Zn5Ni2O9 (#142) / r²SCAN+U / G-modulus 72 GPa / Young's modulus (Y) 189 GPa